Calculated properties

DFT (PBEsol) predicts that Li4Br2IClF4 (Amm2) has an E_f of -1.86 eV per atom.